r2SCAN predicts that a near-interface Ge vacancy in SiO$_{2}$/Si$_{0.75}$Ge$_{0.25}$(001) (Si$_{0.75}$Ge$_{0.25}$ pseudomorphic to Si) (2.1 Å deep in Si$_{0.75}$Ge$_{0.25}$ from interface 1, site coordinated by 1 Ge and 3 Si) (remark: one site in one model; a metastable level in HSE06; the defect moves or rebonds away from this site; includes a wider rearrangement of the stack; a lower state of another sort isn't counted; the same calculation in HSE06 missed its lab check) has a Fermi level position above the Si$_{0.75}$Ge$_{0.25}$ VBM where the stable charge state changes between 0 and -1 of 0.47 eV.

HSE06 gives a Si dangling bond (backed by two Ge and one O) near the interface of HfO2/SiO2 on Si0.75Ge0.25(001) strained to Si (0.4 Å into the Si0.75Ge0.25 from interface 4, the lower (001) face of Si0.75Ge0.25 against SiO2) (remark: one site in one model; one charge is only metastable; this method failed its lab check on Si and SiC) a Fermi level position above the Si$_{0.75}$Ge$_{0.25}$ VBM where the stable charge state changes between +1 and 0 of -0.04 eV, an E$_{CBM}$(Si$_{0.75}$Ge$_{0.25}$) − ε(+1/0) of 0.95 eV, a (+1/0) charge transition level above the VBM of amorphous HfO$_{2}$ of 3.47 eV, a (+1/0) charge transition level below the CBM of amorphous HfO$_{2}$ of 2.09 eV, a (+1/0) charge transition level above the VBM of amorphous SiO$_{2}$ of 4.04 eV and a (+1/0) charge transition level below the CBM of amorphous SiO$_{2}$ of 3.44 eV.

HISS predicts that interstitial H near the strained-Si$_{0.75}$Ge$_{0.25}$/Si(001) interface (pseudomorphic) (4.1 Å from interface 1 on the Si$_{0.75}$Ge$_{0.25}$ side, q = +1: bonded to 1 Ge and 1 Si, q = -1: bonded to 1 Si) (remark: one site in one model; the same calculation in HSE06 missed its lab check) has a Fermi level position above the Si$_{0.75}$Ge$_{0.25}$ VBM where the stable charge state changes between +1 and -1 of 0.71 eV.